Simulation summary

Calculations on the (10-10) surface of Hf2Si [P-62m] (18.8 Å film) with v2-sregTM yield a work function φ of 3.98 eV. With LDA, we obtain for a (110) slab of ScAuCuGa [F$\bar{4}$3m, no. 216] (film thickness 11.2 Å) a work function φ of 4.31 eV. Calculations on a (110) slab of Y$_{6}$AsN$_{2}$S$_{2}$ [C2/m, no. 12] (film thickness 15.9 Å) with LDA yield a work function φ of 2.98 eV. Calculations on a (110) slab of Heusler YPd$_{2}$Sn (film thickness 4.7 Å) with r²SCAN+SOC yield a work function φ of 3.28 eV. Calculations on a (101) slab of HfTaGe [P4/nmm, no. 129] (film thickness 10.2 Å) with PBEsol yield a work function φ of 3.57 eV. With vdW-DF3-opt1, we obtain for the (010) surface of Zr2Ta2MoC5 [Imm2] (6.8 Å film) a work function φ of 3.68 eV. Calculations on a (100) thin film of HfWSi (thickness ~10 Å, Ti replacing the outermost Hf atoms) with PBEsol yield a work function φ of 3.28 eV. With HISS, we obtain for a (001) slab of V$_{4}$SbSe$_{8}$ [F$\bar{4}$3m, no. 216] (film thickness 10.2 Å) (remark: doubtful: this k-mesh is coarse for a metal) a work function φ of 5.50 eV. With r²SCAN+SOC, we obtain for a (10$\bar{1}$0) slab of BaRhPt$_{2}$Ga$_{4}$ [R$\bar{3}$m, no. 166] (film thickness 6.1 Å) a work function φ of 3.80 eV. With HSE12, we obtain for a (101) slab of Sc$_{5}$Ir$_{4}$In [P4/mmm, no. 123] (film thickness 9.2 Å) (remark: doubtful) a work function φ of 3.40 eV. With PBEsol, we obtain for a (100) slab of Ta$_{3}$WMo$_{2}$ [Cmmm, no. 65] (film thickness 6.9 Å) a work function φ of 4.84 eV. Calculations on the (0001) surface of Sc6Sn2O [P-3m1] (20.4 Å film) with PBEsol yield a work function φ of 3.83 eV. With LDA, we obtain for a (11$\bar{2}$0) slab of CoCuIn$_{3}$ [P3m1, no. 156] (film thickness 6.6 Å) a work function φ of 4.44 eV. Calculations on a (100) slab of BaAu$_{2}$GaGe [P4/nmm, no. 129] (film thickness 4.6 Å) with HSE12s+SOC (remark: doubtful) yield a work function φ of 2.96 eV. With r2SCAN, we obtain for the (001) surface of YFeAl4 [Pmma] (20.0 Å film) a work function φ of 3.63 eV. With r2SCAN, we obtain for a (10$\bar{1}$0) slab of MgAu$_{2}$Ga [P6$_{3}$/mmc, no. 194] (film thickness 3.8 Å) a work function φ of 4.26 eV.